Calculated properties

rev-vdW-DF2 run on outward diffusion of S at the Ta(110) surface, 1.6 S atoms/nm², from its most stable site up to 2.15 Å deep to that on the surface (remark: not checked against measurements; a host atom moved far off its site; the saddle leads to a state with a displaced host atom) finished: overall barrier (without zero-point energy) = 0.22 eV, zero-point correction to the barrier = -0.02 eV, rate prefactor (300 °C) = 6.8e+12 s⁻¹
ωB97M-V/C-PCM//B3LYP-D4 run on water-induced Si–Si bond scission in the SiH(SiH₃)₂-SiH₃ cluster model of silicon in aqueous solution, cluster-continuum, 1 added explicit waters, pure H2O, direct pathway without adduct intermediate (remark: this method missed its lab check) finished: Gibbs energy of the reactant complex relative to the separated reactants (25 °C) = 25.4 kJ/mol, Gibbs energy of the product complex relative to the separated reactants (25 °C) = -30.2 kJ/mol
r2SCAN run on zinc blende SiGe in No. 216, complex of substitutional antimony on the silicon site and substitutional boron on the germanium site, an ordered alloy, charge 0, C3v symmetry, local vibrational mode: the 2nd highest of 3 finished: isotope shift of the harmonic wavenumber (¹⁰B in place of ¹¹B at the defect's B) = 21.0 cm-1
binary-encounter-Bethe (BEB) theory on G0W0 levels//ωB97X-D3(BJ) run on gaseous BuPO3H2, name: butylphosphonic acid (remark: not checked against measurements) finished: electron-impact ionization rate coefficient (Maxwellian electrons, kT = 2 eV) = 2.3e-16 m³/s, electron-impact ionization rate coefficient (Maxwellian electrons, kT = 3 eV) = 2.5e-15 m³/s, electron-impact ionization rate coefficient (Maxwellian electrons, kT = 5 eV) = 2e-14 m³/s, electron-impact ionization rate coefficient (Maxwellian electrons, kT = 10 eV) = 1.2e-13 m³/s
HSE06 on r²SCAN geometries run on amorphous In-Ga-Zn-O (In:Ga:Zn = 2:1:3), O atom (bonded to 1 In, 1 Ga and 2 Zn; 2.75 Å from the defect) at an O vacancy (charge +2; the missing O was bonded to 2 In and 1 Zn; nearest metals In at 2.3 Å, In at 2.5 Å, Zn at 2.8 Å, Ga at 2.9 Å and Ga at 3.0 Å) (remark: such values missed their lab check; a learned potential made the glass) finished: quadrupole coupling C_Q of ¹⁷O = -4.54 MHz
r²SCAN+rVV10 run on one F atom on free-standing graphene with a divacancy whose 4 rim atoms are replaced by O, at the transition state for passing through finished: distance from the sheet's mid-plane = 0.00 Å, Bader charge of F = -0.54 e, magnetic moment in the PAW sphere of F = 0.34 μB, shortest distance from the guest F to the sheet's O = 2.12 Å, largest displacement of an atom of the sheet = 0.61 Å, deformation energy of the sheet = 1.12 eV
rev-vdW-DF2 run on reaction Ni(acac)2(g) + 8 O2(g) → Ni(s) + 10 CO2(g) + 7 H2(g), acac: acetylacetonate (remark: this method missed its lab check, putting depositions too far uphill) finished: electronic reaction energy = -30.12 eV, reaction free energy with each gas at 1 bar (200 °C) = -35.82 eV, reaction free energy with each gas at 1 bar (300 °C) = -36.76 eV, reaction free energy with each gas at 1 bar (400 °C) = -37.72 eV
r²SCAN-D4//ωB97X-D3(BJ) run on protonolysis reaction MoO(OH)Cl₃(g) + H₂O(g) → MoO(OH)₂Cl₂(g) + HCl(g) (remark: the same calculation in ωB97M-V missed its lab check on activation energies; the saddle lies below the separated products) finished: activation enthalpy at 298 K (from separated reactants, singlet path) = -14.1 kJ/mol
LAK with a full core hole on r²SCAN geometries run on amorphous In-Ga-Zn-O (In:Ga:Zn = 10:1:1), O atom (neighbours In at 2.04 Å (which has 5 O), In at 2.07 Å (5 O), In at 2.10 Å (5 O)), quenched structure 4, no defects, broadening of 1 eV, energy axis shifted so the ZnO peak matches experiment (remark: not checked against measurements; a learned potential made the glass) finished: peak cross-section of the O K-edge absorption (1st of 3 peaks) = 0.85 Mb, peak cross-section of the O K-edge absorption (2nd of 3 peaks) = 0.82 Mb, peak cross-section of the O K-edge absorption (3rd of 3 peaks) = 0.34 Mb
r2SCAN run on CdTe, complex of a cadmium vacancy and substitutional fluorine on the tellurium site, charge +1, Cs symmetry, atom: the defect's F, with 2 Cd as neighbours (remark: the structure may be metastable in r2SCAN) finished: on-site force constant (stiffest axis, with all other atoms held) = 8.57 eV/Å², on-site force constant (middle axis, with all other atoms held) = 2.24 eV/Å², on-site force constant (softest axis, with all other atoms held) = 0.81 eV/Å²
one-shot HSE06 on r²SCAN+rVV10 orbitals and geometries run on a free-standing (001) film of 6 cation layers cut from polar orthorhombic (Pca21) ZrO2, polar axis c, with 1 × (O added as a peroxide) on each face per 27 Å² cell, faces named by its polarization as cut (remark: not checked against measurements; the film left that phase as it relaxed, and what it became depends on the search; rough, as the bare film leaves this phase) finished: energy change from the bare film (per O added as a peroxide, taking up O2, negative if favorable) = 0.283 eV
PBEsol on HSE06 geometries run on monoclinic HfO₂, substitutional osmium on the hafnium site, q = 0, S = 1, approximate C1 symmetry finished: net spin on all the Hf atoms = 0.05 electrons, net spin on all the O atoms = 0.55 electrons, net spin on all the Os atoms = 1.40 electrons
DD-r²SCAN run on β-Si₃N₄ in No. 176, complex of interstitial oxygen and substitutional oxygen on the nitrogen site, N site surrounded by 3 Si atoms averaging 1.73 Å away, m_tot(q = 0) = 1 μB, m_tot(q = -1) = 0 μB (remark: such values missed their lab check) finished: vertical emission energy if radiative (electron capture at charge 0) = 3.62 eV, vertical photoionization energy (hole release from charge 0) = 3.33 eV
ωB97M-V//ωB97X-D3(BJ) run on gas-phase silylation MoHCp(CO)3 + SiH4 → MoH(SiH3)(CO)3 + CpH (remark: not checked against measurements; the saddle lies below the separated products; a lower saddle may exist) finished: activation enthalpy at 298 K (from separated reactants, singlet path) = 214.9 kJ/mol
r²SCAN ΔSCF on r²SCAN+rVV10 geometries run on pristine anatase TiO₂(101), O atom (bonded to Mo) of intact adsorbed MoOCl4, adsorbed at an areal density of 0.86/nm² (remark: its lab check passed, but had no case like this; partly dissociated, with a bond stretched by over 18%; at best metastable, as a reacted form is lower) finished: core-level O 1s binding energy (from the vacuum level of the adsorbate-free surface, calibrated to one measured line) = 537.18 eV, core-level O 1s binding-energy shift (relative to the substrate's own line) = 1.60 eV, initial-state part of the O 1s shift (relative to the substrate's own line) = 1.69 eV, final-state (screening) part of the O 1s shift (relative to the substrate's own line) = -0.09 eV
r2SCAN run on Cl interstitial in amorphous In₂O₃, at a site hosting a chloride anion at q = -1, Cl coordinated to two In (2.46 Å, 2.93 Å), EF = EC, ½Cl₂ reference (remark: a learned potential made the glass; not checked against measurements; one site in one model; includes a lasting rearrangement of the glass) finished: formation energy (charge -1) = -0.21 eV
optB88-vdW//rev-vdW-DF2 run on reaction Al(CH₃)₂Cl* → Al(CH₃)₂* + Cl* on Al/Ni-terminated NiAl(110) with 2.4 dmap (1-dimethylamino-2-propoxide) per nm² preadsorbed, 1.64 nm² cell, dmap: 1-dimethylamino-2-propoxide (remark: the same calculation in rev-vdW-DF2 missed its lab check on clean surfaces' barriers; the layer has a lower arrangement that the search missed) finished: activation barrier from the adsorbed reactant = 0.28 eV
r2SCAN run on amorphous InGaO_x (In/Ga = 1/5), Ga atom (bonded to 4 O; 2.33 Å from the defect) at an O vacancy with two H 4.0 and 5.8 Å away (charge +2; as one H on metal and a hydroxyl; the missing O was bonded to 3 Ga; the metals nearest to the vacant site are Ga at 2.1 Å, Ga at 2.2 Å, Ga at 2.6 Å, Ga at 2.8 Å and Ga at 3.0 Å) (remark: such values missed their lab check; a learned potential made the glass; includes a lasting rearrangement of the glass) finished: quadrupole coupling C_Q of ⁷¹Ga = 27.0 MHz, field-gradient asymmetry η = 0.87
RPBE//rev-vdW-DF2 run on H-transfer step from adsorbed CCHCHCHCC to the Rh(100) surface, CCHCHCHCC* → CCCHCHCC* + H* finished: activation barrier from the adsorbed reactant = 0.81 eV
rev-vdW-DF2 run on N penetration TS at CoSi(100) (Co/Si-terminated), θ_N = 1.3 atoms/nm², between the lowest surface minimum and the lowest subsurface minimum at depth ≤ 2.15 Å finished: vibrational frequency of N in the fixed host (lower of two modes across the path) = 556 cm⁻¹, vibrational frequency of N in the fixed host (higher of two modes across the path) = 727 cm⁻¹
r2SCAN run on amorphous In-Ga-Zn oxide (In:Ga:Zn = 3:1:1), O atom (bonded to 3 In and 1 Zn; 2.64 Å from the defect) at an O vacancy (charge 0; the missing O was bonded to 2 In and 2 Zn; nearest metals Zn at 1.4 Å, Zn at 1.5 Å, In at 2.4 Å, In at 2.6 Å and Zn at 3.6 Å) (remark: not checked against measurements; a learned potential made the glass; with the core hole its sign may differ) finished: initial-state O 1s binding-energy shift (relative to its element's mean in the defect-free film) = 0.30 eV, initial-state O 1s binding-energy shift (relative to the same atom without the defect) = 0.22 eV
HSE06 ΔSCF run on a-Al₂O₃/a-In₃GaZn₂O₈ stack, O atom (bonded to 3 Al at 1.77 to 1.81 Å; 2.7 Å from the defect's centre; 1.1 Å into the amorphous Al2O3 from the interface) at an O vacancy (charge +2; 1.1 Å into the amorphous In3GaZn2O8 from the interface) in a stack (remark: atoms' shifts narrowly missed their lab check; one small model of the interface; includes a wider rearrangement of the stack) finished: core-level O 1s binding-energy shift (relative to the mean line inside the amorphous Al2O3 without the defect) = 1.53 eV
B2GP-PLYP-D3(BJ)//ωB97X-D3(BJ) run on gaseous RuOCl4, name: tetrachlorooxoruthenium (remark: not checked against measurements; this method's vertical and adiabatic electronic energies are in an impossible order, so at least one is poor) finished: vertical ionization energy = 10.42 eV, adiabatic ionization energy (the cation is rearranged) = 10.69 eV
ωB97X-D3(BJ) run on gas-phase oxidative addition Rh(acac)(cod) + CH₃CH₂I → Rh(C₂H₅)(acac)(cod)I, acac: acetylacetonate, cod: 1,5-cyclooctadiene finished: activation entropy at 298 K and 1 bar (from separated reactants, singlet path) = -181.6 J/(mol K), zero-point contribution to the activation enthalpy (from separated reactants, singlet path) = -1.0 kJ/mol
r²SCAN+rVV10 run on low-cristobalite SiO₂(101) (single-silanol coverage: 4.9 nm⁻²), band of the O-H stretch of weakly hydrogen-bonded OH bonded to Si (the lower in wavenumber of 2 such; 2 modes per cell) at the reacting site after the step O-H* + RuCpEt(CO)2 → O-Ru(C5H5)(CO)2* + C2H6, 1.6 nm² surface cell (remark: not checked against measurements; the product may have lower forms) finished: infrared intensity (per cell, field normal to the surface) = 22 km/mol
LAK on r²SCAN geometries run on amorphous GaZnO_x (Ga/Zn = 2/1), O atom (bonded to 1 Ga and 2 Zn; 2.87 Å from the defect) at an O vacancy (charge 0; the missing O was bonded to 2 Ga and 2 Zn; nearest metals Ga at 1.6 Å, Ga at 1.8 Å, Zn at 2.5 Å, Zn at 2.6 Å and Zn at 2.8 Å) (remark: such values missed their lab check; a learned potential made the glass) finished: quadrupole coupling C_Q of ¹⁷O = 5.08 MHz
r2SCAN run on amorphous InGaO_x (In/Ga = 2/1), 13 O atoms (those within 4 Å of the defect) at an O vacancy (charge +2; the missing O was bonded to 3 In; nearest metals In at 1.8 Å, In at 2.1 Å, In at 2.5 Å, In at 3.3 Å and Ga at 3.3 Å) (remark: not checked against measurements; a learned potential made the glass; includes a lasting rearrangement of the glass; without the cell's charged background, about 0.2 eV higher per unit of positive charge) finished: mean initial-state O 1s binding-energy shift (relative to the same atoms without the defect) = 0.04 eV
PBEsol run on ZrO₂:Ce (Pca2₁, Ce on 12.5% of cation sites), εxx = εyy = -2% referred to the polar phase's (001) plane, this phase's own lowest-energy orientation, one SQS realization, Zr₂₈Ce₄O₆₄ (remark: not checked against measurements) finished: energy relative to the polar Pca21 film = -23.0 meV per formula unit
HSE06 on r²SCAN geometries run on amorphous GaZnO_x (Ga/Zn = 5/1), O atom (bonded to 3 Ga; 3.73 Å from the defect) at interstitial H (charge +1; as a hydroxyl; nearest metals Ga at 2.4 Å, Ga at 2.5 Å, Ga at 2.7 Å, Ga at 3.1 Å and Ga at 3.4 Å) (remark: such values missed their lab check; a learned potential made the glass; includes a lasting rearrangement of the glass) finished: quadrupole coupling C_Q of ¹⁷O = 6.14 MHz
ωB97M-V//ωB97X-D3(BJ) run on gas-phase reaction Al(CH3CH(CH3)O)(CH3)2 + SiF(OSiH3)3 → Al(CH3CH(CH3)O)(CH3)F + Si(CH3)(OSiH3)3, second reactant: a molecular model of a fluoride; surface modeled: silica (remark: not checked against measurements) finished: reaction enthalpy at 298 K = -48.2 kJ/mol, Gibbs energy of reaction at 100 °C and 1 bar = -38.6 kJ/mol, Gibbs energy of reaction at 200 °C and 1 bar = -36.5 kJ/mol, Gibbs energy of reaction at 300 °C and 1 bar = -34.6 kJ/mol, Gibbs energy of reaction at 400 °C and 1 bar = -32.7 kJ/mol
r²SCAN on HSE06 geometries run on alpha-Al2O3 in R-3c, Hf on Al's site next to a vacancy of Al, charge +1, spin 3/2, about C1 symmetry, nucleus: O with 4 Al at 1.88 to 2.05 Å, 5.12 Å from the atom with the most spin (remark: the ground state is unsure; in a test radical the isotropic part was over 25% off the all-electron value) finished: isotropic ¹⁷O hyperfine coupling a = -13.1 MHz, axial ¹⁷O hyperfine coupling b (A∥ = a + 2b) = -11.9 MHz
rev-vdW-DF2 run on step in which adsorbed CH₃C(O)₂CHC(CH₃)O and adsorbed O react to give adsorbed CH₃C(O)₂CHC(CH₂)O and adsorbed OH on Ir(100) (remark: not checked against measurements) finished: reaction energy (each species adsorbed separately) = -0.71 eV